Computed values

[DFT-PBEsol] matlockite-type SrFCl (P4/nmm): reciprocal of the direction-averaged inverse hole effective mass = 1.430 m0
[DFT-PBE] NbAlO4 (C2/c): reciprocal of the direction-averaged inverse hole effective mass = 1.097 m0
[DFT-PBEsol] ZnO (F-43m), -1.2% uniaxial strain along [110]: reciprocal of the direction-averaged inverse hole effective mass = 0.342 m0, Voigt–Reuss–Hill shear modulus = 38.40 GPa, E_Hill = 106.1 GPa, energy relative to the unstrained structure = 0.750 meV per atom, uniaxial tensile stress (negative in compression) = -1.273 GPa; vs expt.: unstrained ZnO (P63mc): hole mass = 0.59 m_e (overall value); unstrained ZnO (wurtzite, P63mc): shear modulus = 45 GPa, Young's modulus = 124 GPa (Voigt average from measured single-crystal stiffnesses)
[DFT (LDA)] zinc-blende AlAs, +1% uniaxial strain along [001], other dimensions held: reciprocal of the direction-averaged inverse hole effective mass = 0.218 m0
[DFT (LDA)] BaLiAs (P-6m2): reciprocal of the direction-averaged inverse hole effective mass = 0.135 m0
[DFT-PBEsol] sphalerite-type CdTe: reciprocal of the direction-averaged inverse hole effective mass = 0.136 m0; vs expt.: hole mass = 0.66 m_e (zincblende, 77 K)
[DFT (r2SCAN)] Ga2ScYN4 (P4mm) (remark: doubtful): reciprocal of the direction-averaged inverse hole effective mass = 0.692 m0
[LAK] ceria (CeO2) (Fm-3m), +2% uniaxial strain along [111] (remark: doubtful): reciprocal of the direction-averaged inverse hole effective mass = 1.526 m0
[PBE+D3(BJ)] wurtzite BP (P63mc), at 8 GPa: reciprocal of the direction-averaged inverse hole effective mass = 0.371 m0
[DFT-PBEsol] Ta2ScYO8 (P2) (remark: doubtful): reciprocal of the direction-averaged inverse hole effective mass = 2.753 m0
[GLLB-SC] magnesite (MgCO3): reciprocal of the direction-averaged inverse hole effective mass = 3.401 m0
[DFT (r2SCAN)] Ga2InP3 (I-4m2), on the lattice of InAl2P3: reciprocal of the direction-averaged inverse hole effective mass = 0.215 m0
[DFT-PBEsol] MgGeN2 (R-3m), +3% biaxial strain in the (0001) plane: reciprocal of the direction-averaged inverse hole effective mass = 0.527 m0, Voigt–Reuss–Hill shear modulus = 120.8 GPa, E_Hill = 287.8 GPa, C11 = 347.1 GPa, C12 = 84.46 GPa
[PBE+D3] GaB3P4 (P-43m): reciprocal of the direction-averaged inverse hole effective mass = 0.245 m0
[PBE+D3] zinc-blende GaP (F-43m), at 1 GPa (remark: doubtful): reciprocal of the direction-averaged inverse hole effective mass = 0.211 m0; vs expt.: GaP (F-43m) at ambient pressure: hole mass = 0.6 m_e (single value)
[DFT (LDA)] AgCs2SbCl6 double perovskite (Fm-3m), at 4 GPa: reciprocal of the direction-averaged inverse hole effective mass = 0.325 m0